DFT results

Formula, System, Method, Remark, Result
(101)-oriented alpha-cristobalite SiO2 with 4.9 Q3 Si-OH surface sites per nm², "band of the Si-O stretch of OH bonded to Si (mixed with the bend of OH bonded to Si; motion of the slab's own bonds; the lower in wavenumber of 2 such; one mode per cell) at the reacting site before the step Zr-O-H* + Hf(NMe2)4 → Zr-O-Hf(NMe2)3* + HNMe2 (earlier: ZrCl4 binds at O-H and loses Cl as HCl, then H2O replaces the grafted group's Cl with OH, releasing HCl (three times)), simulation cell of 1.6 nm²", rev-vdW-DF2, not checked against measurements, IIR per cell (E ⊥ surface) 49 km/mol
otherwise H-covered Si(110), "band of the antisymmetric deformation of GeH3 bonded to Si (mixed with the antisymmetric deformation of GeH3 bonded to Ge; 2 modes per cell) at the reacting site after the step Ge2H6(g) → GeH3* + GeH3* (at two bonded surface atoms (bare Si and bare Ge)), 1.3 nm² cell", DFT-PBEsol, "not checked against measurements; the product may have lower forms; rough, from few k-points", sum of the two in-plane components of the infrared intensity per cell 75 km/mol